Compound; Space group; System; Method; Calculated Eg [eV]
Hf2ZrInC; P4/mmm; on the lattice of Hf2TiInC; GGA-PBEsol; 0.00
Ba3Be3AsP2H3; R3; -; SG4; 1.33